DFT results

1. intermetallic Mn2Pd5Sn [Pbam, No. 55], (041) surface: r²SCAN surface energy σ 1.35 J/m^2
2. Bi2Si2O7 [P21/c]: r²SCAN elastic shear modulus 26 GPa, Young's modulus of elasticity 67 GPa
3. platinum zirconium nitride (PtZr4N3) [P6_3/mmc, No. 194]: r²SCAN volume per atom 13.9 Å^3/atom
4. Ca4(O2)F6 [P63/mmc]: r²SCAN+rVV10 crystallographic density Dx 3.17 g/cc, energy relative to the most stable decomposition products 43 meV/atom, E_coh per atom 5.39 eV/atom
5. silver sulfide (AgS) [F-43m, No. 216]: r²SCAN formation energy from the elements 0.12 eV/atom
6. Y2Si3O3N4 [P-42_1m, No. 113], temperature: 300: Boltzmann equation in PET-MAD, on a structure that the potential relaxed and DFT didn't MLIP-BTE fraction of phonon thermal conductivity arising from intermode tunneling at 300 K 18.49 %, fractional four-phonon scattering rate Γ4/Γ_tot of heat-carrying phonons at 300 K from the Boltzmann transport equation (BTE) using an ML interatomic potential 7.5 %, phonon mean free path at 50% cumulative lattice thermal conductivity at 300 K (BTE, machine-learning potential) 35.2 nm, a-axis lattice thermal conductivity at 300 K (BTE, machine-learned potential) 4.15 W/(m·K), κ_lat along the b axis at 300 K from the phonon Boltzmann equation with a machine-learned potential 4.15 W/(m·K), c-axis lattice thermal conductivity at 300 K from the Boltzmann transport equation with a machine-learned potential 3.06 W/(m·K)
7. Al2Dy2TeSe5 [Amm2, No. 38]: r²SCAN+D4 crystallographic density Dx 6.68 g/cc, energy relative to the most stable decomposition products 91 meV/atom
8. cesium cadmium telluride (Cs2Cd3Te4) [P4_2/mcm, No. 132]: r²SCAN+rVV10 elastic shear modulus 11 GPa, Young's modulus of elasticity 28 GPa
9. Mg5N2S2 [P-3m1]: r²SCAN+rVV10 net magnetization 0.00 Bohr magnetons per atom
10. La4O4TeSe [Cmmm]: r²SCAN+rVV10 net magnetization 0.00 Bohr magnetons per atom
11. PdAs2Te2 [R-3m], spin-orbit: if heavy: Eliashberg theory (on r²SCAN's linear response, with PBEsol's spin-orbit correction) ξ_clean (r²SCAN, incl. spin-orbit coupling correction, if any) 103 nm, superconducting gap variation across the Fermi surface (r2SCAN, SOC-corrected where applicable) 29 %, r2SCAN λ⟨ω²⟩ with spin-orbit correction where applied 130 meV²
12. ScCaAsF2 [P3m1, No. 156]: HSEsol volume per atom 16.5 Å^3/atom
13. Sb2Te3 [Pnma, No. 62], temperature: 600, bands: hse06, carriers: electrons, doping: 19: AMSET without the carriers' screening of phonons (r²SCAN's bands fitted to HSE06's, with spin-orbit coupling) POP share of the total electron scattering rate at 600 K (pure crystal) 91 %, inverse electron lifetime due to polar phonons in the impurity-free crystal at 600 K 63.9 per ps, electrical conductivity at an electron concentration of 10¹⁹ cm⁻³ and 600 K (AMSET) 146 S/cm, AMSET thermopower at n = 10¹⁹ cm⁻³ and T = 600 K -284 uV/K
14. In2Rb2TeS3 [C2/c, No. 15]: Meep, on r²SCAN+rVV10 with the gap of HSE06 wire grid polarizer contrast ratio at 193 nm 30.7 dB, transmission of the wire grid at 193 nm 27 %
15. ordered W0.5Mo0.5O3 [Pm, No. 6]: r²SCAN+rVV10 crystallographic density Dx 6.35 g/cc, energy relative to the most stable decomposition products 48 meV/atom, E_coh per atom 6.10 eV/atom
16. zuktamrurite (FeP2): r²SCAN net magnetization 0.00 Bohr magnetons per atom
17. intermetallic Mg2RhIrIn2 [P4_2/nnm, No. 134], (110) surface: LDA workfunction 3.91 eV
18. scandium tin telluride (Sc2Sn3Te6) [C2/m, No. 12]: r²SCAN+rVV10 low-frequency dielectric constant 119.3
19. Li2YScCO2 [R3m]: r²SCAN low-frequency dielectric constant 47.2
20. tantalum tungsten silicide (Ta2W3Si10) [I4/mmm, No. 139], (112) surface: r²SCAN+rVV10 surface energy σ 2.79 J/m^2
21. intermetallic PtAg [P-6m2, No. 187], (0001) surface: r²SCAN surface energy σ 1.25 J/m^2
22. uranium tungsten oxide (UWO6) [P2_1, No. 4]: r²SCAN+U low-frequency dielectric constant 21.7
23. intermetallic NbNi2Zn [P6_3/mmc, No. 194]: r²SCAN net magnetization 0.00 Bohr magnetons per atom
24. magnesium beryllium oxide (MgBe7O8) [P3m1, No. 156]: r²SCAN bulk modulus K 203 GPa